Computed values

| Compound | Symmetry | System | Theory | Remark | Result |
|---|---|---|---|---|---|
| V2CoNiSi2 | P-4m2 | -1% biaxial strain in the (001) plane | mBEEF | - | D(E) averaged from about 0.2 eV below to about 0.2 eV above EF 0.551 states/eV per atom; highest spin magnetic moment among all atomic sites 0.619 μ_B |
| AlFe4Hf5 | P4/mmm, tetragonal | - | MACE-MPA-0 (machine-learned potential) | without LO-TO splitting | highest-frequency Γ mode without LO–TO splitting 244 1/cm |
| Au8Zn2In | C2/m | - | r2SCAN | - | E_form -0.15 eV per atom |
| GaAl3Hg2Te8 | C2, monoclinic | - | r2SCAN | - | average distance from the Hg site to its 4 nearest neighbors 2.850 Å |